First-principles data

With transition-state theory on r²SCAN+rVV10 (no better than guessing on published processes), we obtain for the initial uptake of tetrakis(dimethylamido)zirconium after the inhibitor aniline (100 Pa; a full layer wherever it stays) on bare W(110) versus amorphous SiO2 with 4.1 OH per nm² (precursor at 10 Pa) (remark: this method missed its lab check on sticking probabilities; first steps on ideal surfaces, not a film's selectivity; one patch of a glass that a learned potential made; the slab has a lower form; this approach missed its lab check on selectivity; uptake on SiO2 may be too high; uptake on W(110) is rough) a log10 uptake rate on W(110) minus log10 uptake rate on SiO2 at 150 °C of -3.9, a log10 uptake rate on W(110) minus log10 uptake rate on SiO2 at 250 °C of -5.3 and a log10 uptake rate on W(110) minus log10 uptake rate on SiO2 at 350 °C of -6.2.